AlIr2Sn2 (P-3m1) | MACE-MPA-0 (machine-learned potential) | c44: 53.78 GPa | νH: 0.363 | longitudinal wave velocity of the polycrystalline aggregate: 4.311 km/s | isotropic aggregate VS: 1.997 km/s | Debye temperature ΘD from the average sound velocity: 254.2 K
BMg3N3 (P4/mmm) | PET-OMAD-S (machine-learned potential) | c44: 38.15 GPa | νH: 0.283 | longitudinal wave velocity of the polycrystalline aggregate: 8.539 km/s | isotropic aggregate VS: 4.697 km/s | Debye temperature ΘD from the average sound velocity: 707.4 K
TiTa2Mo6 (P-31m) | EAM (force field) | c44: 90.60 GPa | νH: 0.309 | longitudinal wave velocity of the polycrystalline aggregate: 5.628 km/s | isotropic aggregate VS: 2.958 km/s | Debye temperature ΘD from the average sound velocity: 388.5 K
AuGaTe2 (I-42d) | BEEF-vdW | c44: 22.94 GPa | νH: 0.320 | longitudinal wave velocity of the polycrystalline aggregate: 3.090 km/s | isotropic aggregate VS: 1.589 km/s | Debye temperature ΘD from the average sound velocity: 166.9 K
As3Ga4In2Sb3 (P3m1) | PET-OMat-S (machine-learned potential) | c44: 24.10 GPa | νH: 0.256 | theoretical Vickers hardness (Hv, empirical model): 4.162 GPa | longitudinal wave velocity of the polycrystalline aggregate: 3.990 km/s | isotropic aggregate VS: 2.287 km/s | Debye temperature ΘD from the average sound velocity: 246.6 K
NbTi2Zn (I4/mmm) | PET-OMat-S (machine-learned potential) | c44: 57.26 GPa | νH: 0.309 | longitudinal wave velocity of the polycrystalline aggregate: 5.563 km/s | isotropic aggregate VS: 2.926 km/s | Debye temperature ΘD from the average sound velocity: 381.9 K
As4BGa2In (R3m) | PET-MAD-S 1.6 (machine-learned potential) | c44: 36.86 GPa | νH: 0.257 | theoretical Vickers hardness (Hv, empirical model): 6.042 GPa | longitudinal wave velocity of the polycrystalline aggregate: 4.770 km/s | isotropic aggregate VS: 2.727 km/s | Debye temperature ΘD from the average sound velocity: 323.0 K
Al7As5Sb2 (I-4m2) | PET-OMat-S (machine-learned potential) | c44: 45.41 GPa | νH: 0.256 | theoretical Vickers hardness (Hv, empirical model): 5.387 GPa | longitudinal wave velocity of the polycrystalline aggregate: 5.369 km/s | isotropic aggregate VS: 3.074 km/s | Debye temperature ΘD from the average sound velocity: 346.1 K
Co2IrNb (P4/mmm) | PET-OMat-S (machine-learned potential) | c44: 174.9 GPa | νH: 0.257 | longitudinal wave velocity of the polycrystalline aggregate: 5.836 km/s | isotropic aggregate VS: 3.337 km/s | Debye temperature ΘD from the average sound velocity: 467.1 K
RbScSe2 (P-3m1) | PET-OMAD-S (machine-learned potential) | c44: 22.93 GPa | νH: 0.258 | longitudinal wave velocity of the polycrystalline aggregate: 4.040 km/s | isotropic aggregate VS: 2.306 km/s | Debye temperature ΘD from the average sound velocity: 254.7 K
CuLaSc2 (P4mm) | SevenNet-l3i5 (machine-learned potential) | c44: 19.67 GPa | νH: 0.327 | longitudinal wave velocity of the polycrystalline aggregate: 3.748 km/s | isotropic aggregate VS: 1.902 km/s | Debye temperature ΘD from the average sound velocity: 218.7 K
Cu2Si (Fm-3m) | HSE06 | c44: 41.50 GPa | νH: 0.365 | longitudinal wave velocity of the polycrystalline aggregate: 5.076 km/s | isotropic aggregate VS: 2.340 km/s | Debye temperature ΘD from the average sound velocity: 324.6 K